Q: What does r²SCAN on HSE06 geometries give for a Mg–S defect pair (Mg_Al–S_N) in wurtzite aluminium nitride [P63mc] (charge +1, spin 1/2, about Cs symmetry, nucleus: Mg with 4 N at 1.97 to 2.41 Å and 1 S at 2.35 Å, part of the defect, 2.12 Å from the atom with the most spin) (remark: the isotropic part lacks core polarization)?
A: The isotropic HFCC of magnesium-25 is 3.04 MHz and the axial component b of the ²⁵Mg hyperfine tensor (A_∥ = A_iso + 2b) is -1.93 MHz.

Q: What does HSE06 hybrid DFT give for a N–N defect pair (N_O–N_O) in magnesium monoxide [Fm-3m] (charge -1, spin 1/2, about D2h symmetry, nucleus: Mg with 1 N at 2.09 Å and 5 O at 2.12 to 2.14 Å, 2.09 Å from the atom with the most spin, mean of 4 alike) (remark: the isotropic part lacks core polarization)?
A: The isotropic HFCC of magnesium-25 is 2.17 MHz and the axial component b of the ²⁵Mg hyperfine tensor (A_∥ = A_iso + 2b) is -0.11 MHz.

Task: estimate the HSE06 hybrid DFT result for a C–Mg defect pair (C_Si–Mg_Si) in 4H-carborundum [P63mc] (4H polytype, charge +1, spin 3/2, on the hexagonal site of Si and the quasi-cubic site of Si, about Cs symmetry, nucleus: Mg with 4 C at 2.13 to 2.24 Å, part of the defect, 3.02 Å from the atom with the most spin) (remark: the isotropic part lacks core polarization).
Answer: isotropic HFCC of magnesium-25 8.78 MHz and axial component b of the ²⁵Mg hyperfine tensor (A_∥ = A_iso + 2b) 0.92 MHz

Q: What does r²SCAN on HSE06 geometries give for a Mg–Zr defect pair (Mg_Al–Zr_Al) in α-aluminum(III) oxide (charge -1, spin 1/2, about C1 symmetry, nucleus: Mg with 6 O at 1.92 to 2.13 Å, part of the defect, 2.83 Å from the atom with the most spin) (remark: the isotropic part lacks core polarization)?
A: The isotropic HFCC of magnesium-25 is 0.25 MHz and the axial component b of the ²⁵Mg hyperfine tensor (A_∥ = A_iso + 2b) is -0.20 MHz.